Computed values

compound; space group; theory; Fermi-level density of states g(EF) in the presence of SOC [per eV per atom]
BaPdAuAl2; P4/nmm; r²SCAN; 0.44